First-principles data

| Crystal | Case | Functional | Remark | Infrared intensity I_⊥ (per cell, field perpendicular to the surface plane) [km/mol] |
|---|---|---|---|---|
| OH-terminated α-cristobalite SiO2(101) with 4.9 single Si-OH groups per nm² | band of the rock of CH3 bonded to Si (mixed with the antisymmetric Si-C stretch of CH3 bonded to Si; the 3rd highest in wavenumber of 3 such; 2 modes per cell) at the reacting site before the step O-SiMe3* + MoO2Cl2 → O-MoO2Cl* + SiMe3Cl (earlier: SiMe3(NMe2) binds at O-H and loses NMe2 as HNMe2), A_cell = 1.6 nm² | r²SCAN+rVV10 | not checked against measurements; less sure, as it couples to atoms that were held | 0.1 |